Computed values

When Cu2Mn3Cr(PO4)6 (P1) is calculated with r2SCAN+U shifted to the HSE06 gap, the refractive index (589 nm, 8° from c) is 2.14, the 589 nm index of refraction with vibration direction approximately normal to (100) is 2.33 and the refractive index n at 29° from [010] (λ = 589 nm) is 2.43.
We ran DFT-r2SCAN on tetragonal V2FeNi (No. 123) and found that its ΔHf is 0.0 eV atom⁻¹.